Calculations on an O atom (bonded to 1 Ga and 2 Zn; to 1 Ga and 3 Zn without the defect; 2.88 Å from the defect) at an O vacancy (charge +2; the missing O was bonded to 1 Ga and 3 Zn; nearest metals Ga at 2.3 Å, Zn at 2.6 Å, Zn at 3.1 Å, Zn at 3.5 Å and Ga at 3.6 Å) in a-InGaZnO4 at a low density of 5.53 g/cm³ with r2SCAN (remark: not checked against measurements; a learned potential made the glass; without the cell's charged background, about 0.2 eV higher per unit of positive charge; with the core hole its sign may differ) yield an O 1s XPS binding energy shift (initial-state approximation) referenced to the mean of all O sites in the defect-free film of -0.70 eV and an initial-state O 1s core-level binding energy shift relative to the same atom in the defect-free structure of 0.02 eV.

Calculations on an O atom (neighbours Ga at 1.87 Å (which has 4 O), Zn at 2.02 Å (4 O), Zn at 2.08 Å (4 O), Zn at 2.31 Å (4 O); 2.75 Å from the defect) at an O vacancy holding one H (charge +1; as H on metal; the missing O was bonded to 2 Ga and 1 Zn; nearest metals Zn at 1.9 Å, Ga at 1.9 Å, Ga at 1.9 Å, Ga at 3.2 Å and Ga at 3.4 Å) in amorphous 1:1:4 indium-gallium-zinc oxide with r2SCAN (remark: not checked against measurements; a learned potential made the glass; without the cell's charged background, about 0.2 eV higher per unit of positive charge; with the core hole its sign may differ) yield an O 1s XPS binding energy shift (initial-state approximation) referenced to the mean of all O sites in the defect-free film of 0.34 eV and an initial-state O 1s core-level binding energy shift relative to the same atom in the defect-free structure of 0.61 eV.